Q: What does HSE give for Y substituting for In (YIn) in wolframite indium tantalate (space group P2/c) (1 in 4) (remark: doubtful: it includes the strain energy of another functional's geometry)?
A: The substitution energy is -5.53 eV.

Q: What does GGA-PBEsol give for Si substituting for Te (SiTe) in stannite Cu2ZnGeTe4 (1 in 16)?
A: The substitution energy is 1.51 eV.

Q: What does GGA-PBEsol give for N substituting for O (NO) in La3SnO (space group R-3m) (1 in 7)?
A: The substitution energy is 2.55 eV.

Q: What does HSE give for P substituting for Se (PSe) (site 1 of 3) in Rb2Sb2SSe3 (space group P1) (1 in 12)?
A: The substitution energy is 2.06 eV.